DFT results

formula	symmetry	case	method	remark	energy of formation [eV per atom]
Au3RuF7	Imm2	-	HSE06	doubtful: it includes the strain energy of another functional's geometry	-1.03
Zr2Sn2FeCo	P4212	-	PBEsol	-	-0.43
Sn3ZnS4	R-3m, rhombohedral	-	r2SCAN+SOC	doubtful: it includes the strain energy of another functional's geometry	-0.42
VAu2	Immm, orthorhombic	-	HSE06	not the ground state; doubtful: it relaxed to a cell whose proportions differ from the given one's by over 8%	-0.28
Li2MgCl4	Cmmm, orthorhombic	-	AM05	-	-1.92
RbMg4Sb3	P4/mmm, tetragonal	-	SevenNet-0 (machine-learned potential)	-	-0.46
Sb3As5O14	P-1, triclinic	-	SevenNet-l3i5+D3(BJ) (machine-learned potential)	-	-1.23
MoMn3S4	P-43m, cubic	-	SOGGA	doubtful	-0.46
MgHg2S3	P-3m1	-	PET-OMAD-S (machine-learned potential)	-	-0.50
TaW3Pt2	Cmmm, orthorhombic	-	optPBE-vdW	-	-0.17
Rb2NaFeBr6	Fm-3m, cubic	-	PBEsol	not the ground state	-1.30
GaCoF6	R-3	-	rMS-RPBEl	doubtful: it includes the strain energy of another functional's geometry	-1.97
Pd4InSn2Sb	Pmm2	-	PET-OMat-S (machine-learned potential)	-	-0.43
InGaSe3	R3m, rhombohedral	-	rev-vdW-DF2	-	-0.44
CoGaAl2	Cmcm	-	MACE-MPA-0 (machine-learned potential)	-	-0.32
Cs2SrF4	I4/mmm, tetragonal	-	vdW-DF	-	-3.60
Sc2AuTl	P4/mmm, tetragonal	-	vdW-DF3-opt1	-	-0.62
AuPd4In	Cmmm, orthorhombic	-	RPA@r2SCAN	-	-0.35
Mo4Cr3WMn4In4	P-43m, cubic	-	TM	doubtful: it includes the strain energy of another functional's geometry	0.30
TiFeNi2	I4/mmm, tetragonal	-	PBEsol	-	-0.33
KTlInF7	Immm, orthorhombic	Imm2 configuration, 100% heteroatomic pairs	HSE06	-	-2.43
Sc3InAl2N6	Amm2, orthorhombic	-	LDA	doubtful: it includes the strain energy of another functional's geometry	-1.54
PtTaSe4	C2/m, monoclinic	-	rev-vdW-DF2	-	-0.46
RhNiCuAl	Pmmm	-	r2SCAN	-	-0.48